Simulation summary

1. Ba8PdAg2Au (space group P2/m): r2SCAN bulk modulus 15 GPa
2. C20H18OS (space group P21): r2SCAN+rVV10 mean Bader basin volume (C) 9.7 Å³, mean Bader basin volume (H) 6.7 Å³, mean Bader basin volume (O) 19.1 Å³, mean Bader basin volume (S) 24.8 Å³
3. Ti2TeS6 (space group C2/m): r2SCAN+rVV10 hole density of states mass 0.83 m_e, effective density of valence states at 300 K 1.9e+19 per cm³, distance to the next valence band 0.67 eV
4. Hf5In2C3 (space group R-3m): r2SCAN field gradient Vzz (In) -25.6 ×10²¹ V/m², field gradient's asymmetry (In) 0.00, quadrupole coupling size (In) 478 MHz, highest NQR line (In) 79.7 MHz
5. MgAl2O4 (space group Imma): r2SCAN electron density of states mass 0.39 m_e, effective density of conduction states at 300 K 6.2e+18 per cm³, distance to the next conduction band 1.98 eV, hole mass 1.9 m_e, hole density of states mass 5.0 m_e, effective density of valence states at 300 K 2.8e+20 per cm³
6. Ag4Te3S8 (space group R-3m): HSE06 computed band gap with spin-orbit coupling 0.00 eV
7. Ba2Pt2InSn3 (space group Cm): r2SCAN unscreened plasma energy of free electrons 3.96 eV, least unscreened plasma energy over polarisations 3.21 eV, lowest plasmon 11.23 eV, sunlight absorbed by an opaque piece 48 %, daylight through a 10 nm film 33 %, width of hyperbolic range 0.00 eV
8. Ba6RhPdAu2 (space group R3): r2SCAN states at the Fermi level per eV per atom of its element (Ba 5d) 0.71, states at the Fermi level per eV per atom of its element (Rh 4d) 0.20, states at the Fermi level per eV per atom of its element (Pd 4d) 0.071, states at the Fermi level per eV per atom of its element (Au 5d) 0.023
9. ordered Sr0.5Ca0.5Sn2 (space group F-43m): r2SCAN computed band gap 0.0 eV
10. ScIr2Ga4 (space group R-3m): r2SCAN absorption of a small sphere in water (400 to 700 nm) 17 μm²/μm³, absorption of a small sphere in water (700 to 1350 nm) 7.3 μm²/μm³
11. LiTlBe2Cl6 (space group C2/c): r2SCAN+rVV10 electrons per atom (filled shells, Tl 6s) 2.0, band centre from the valence band top (filled shells, Tl 6s) -2.59 eV, electrons per atom (filled shells, Tl 6p) 0.7, electrons per atom (filled shells, Cl 3p) 5.4, band centre from the valence band top (filled shells, Cl 3p) -2.05 eV
12. CaMo2O4 (space group Fd-3m): r2SCAN+U shear modulus 25.2 GPa, Young's modulus 71.5 GPa, Poisson ratio 0.42, density 5.15 g/cm³, hydrostatic bulk modulus 148 GPa, universal anisotropy index 2.1